First-principles data

Within DFT-HSE06, the (100) surface of Sc4RuCo (I422) (6.3 Å film) is found to have a work function Φ of 2.74 eV.
Within vdW-DF2, the (0 0 1) surface of GeMg2O4 (No. 70) (13.5 Å film) is found to have a CBM depth below vacuum of 4.23 eV.
The (0001) surface of Al2OTi6 (No. 164) (9.3 Å film) was studied in DFT-HSE06, where its computed bandgap energy equals 0.00 eV.
Within PET-OMat-S (machine-learned potential), a neutral vacant Ga site in CCo2CrGa (No. 123) (30-atom cell, from the pure elements) is found to have an E_f of 2.21 eV.
A Sb-for-Te substitution in AcCsTe2 (No. 166) (12.5% Sb) was studied in DFT-r2SCAN, where its total magnetic moment per cell equals 1 μB and its maximum local spin moment equals 0.528 μB.
Within DFT-r2SCAN, a neutral vacant Au site (site 1 of 2) in Au3Zr (No. 59) (32-atom cell) is found to have a DOS near EF (about ±0.4 eV) of 0.450 states/eV per atom.
Ni3Cu2Al (P-3) was studied in DFT-r2SCAN, where its unit-cell parameter a equals 4.999 Å and its length of lattice vector c equals 6.168 Å.
The (11-20) surface of AlCNNb (No. 156) (6.4 Å film) was studied in PET-MAD-S 1.6 (machine-learned potential), where its surface energy σ equals 1.87 J/m2.